First-principles data

beta-Ga2O3 [C2/m], Hf on Ga's site next to a vacancy of Ga, charge -1, spin 1/2, on the Ga site with 4 O at a mean 1.84 Å and the Ga site with 4 O at a mean 1.84 Å, about Cs symmetry, nucleus: Ga with 4 O at 1.83 to 1.86 Å, 4.28 Å from the atom with the most spin by DD-PBE0 on HSE06 geometries (remark: this charge is never the stable one; the isotropic part lacks core polarization) -> Fermi contact term for ⁶⁹Ga -4.28 MHz, ⁶⁹Ga anisotropic hyperfine parameter b (A∥ = a + 2b) 0.29 MHz
wurtzite GaN, complex of a S-for-N substitution and a Fe-for-Ga substitution, charge 0, spin 2, about Cs symmetry, nucleus: Ga with 4 N at 1.91 to 1.97 Å, 3.15 Å from the atom with the most spin, mean of 2 alike by DD-PBE0 on HSE06 geometries (remark: the isotropic part lacks core polarization) -> Fermi contact term for ⁶⁹Ga 15.8 MHz, ⁶⁹Ga anisotropic hyperfine parameter b (A∥ = a + 2b) 0.94 MHz
zincblende GaP, complex of a missing P atom and a N-for-P substitution, charge 0, spin 1/2, about C1 symmetry, nucleus: Ga with 3 P at 2.38 to 2.48 Å, 3.94 Å from the atom with the most spin by r2SCAN on HSE06 geometries (remark: this charge is never the stable one; the isotropic part lacks core polarization; in a test radical the isotropic part was over 25% off the all-electron value) -> Fermi contact term for ⁶⁹Ga 521 MHz, ⁶⁹Ga anisotropic hyperfine parameter b (A∥ = a + 2b) 15.4 MHz
zincblende GaAs, Pt-for-Ga substitution, charge +1, spin 1, about Cs symmetry, nucleus: Ga with 4 As at 2.44 to 2.47 Å, 4.04 Å from the atom with the most spin, mean of 3 alike by HSE06 (remark: the ground state is unsure; sensitive to the k-mesh; rough, as it's sensitive to the k-mesh; the isotropic part lacks core polarization) -> Fermi contact term for ⁶⁹Ga 34.2 MHz, ⁶⁹Ga anisotropic hyperfine parameter b (A∥ = a + 2b) 3.58 MHz